Calculated properties

Within r2SCAN+rVV10, pseudomorphic Al on W(100) (2 monolayers) (remark: the slab's magnetism may be an artefact) is found to have a Φ of 4.32 eV, a shortest interfacial bond length to substrate W of 2.67 Å, a Bader charge per atom in the first layer of 1.09 e and an unsigned Hirshfeld spin moment per atom in the outermost layer of 0.00 μ_B. Within rev-vdW-DF2, CH3O/Mo(111) (in-plane cell area 1.2 nm²) (remark: the surface itself rearranges) is found to have an eΦ at an adsorbate coverage of 11.6 per nm² of 3.03 eV, an average Bader charge per adsorbate at a coverage of 11.6 nm⁻² of -0.59 e, an eΦ at an adsorbate coverage of 13.3 per nm² of 3.25 eV and an average Bader charge per adsorbate at a coverage of 13.3 nm⁻² of -0.60 e. Within r2SCAN+rVV10, an inhibitor layer of butanal (bound by butanal → C4H7O* + ½ H2) on pristine (100) surface of TiN (1.78 nm² slab cell, inhibitor loading 0.6 molecules/nm²) is found to have a Φ of 3.02 eV. Within PBEsol on rescaled r2SCAN geometries, a free-standing 1.65 nm diameter [111] nanowire of W (space group Im-3m) (37 atoms per repeat) (remark: this method missed its lab check on elements' work functions) is found to have a work function Φ of 4.70 eV. Within r2SCAN, an unsupported 2.38-nm-thick nanosheet with (0001) faces, made of osmium (space group P6_3/mmc) (11 monolayers) (remark: this method missed its lab check on elements' work functions) is found to have a work function Φ of 5.36 eV. CH2CHCH2 overlayer on CoSi(100) with both Co and Si exposed (in-plane cell area 1.17 nm²) was studied in rev-vdW-DF2, where its eΦ at an adsorbate coverage of 6.8 per nm² equals 4.26 eV and its average Bader charge per adsorbate at a coverage of 6.8 nm⁻² equals -0.54 e. Within r2SCAN, an unsupported 0.75-nm-thick nanosheet with (110) faces, made of cobalt disilicide (space group Fm-3m) (4 layers of atoms, upper face decorated with ordered fluorine adatoms at an areal density of 5 nm⁻²) (remark: this method missed its lab check on elements' work functions) is found to have a mean work function φ (upper and lower surfaces) of 5.35 eV. a layer of adsorbed C2H5 on aluminum-terminated Al3Ta (110) (in-plane cell area 1.4 nm²) was studied in rev-vdW-DF2 (remark: may be far too high, as forms that rebuild the surface were set aside), where its eΦ at an adsorbate coverage of 8.6 per nm² equals 4.20 eV and its average Bader charge per adsorbate at a coverage of 8.6 nm⁻² equals -0.66 e.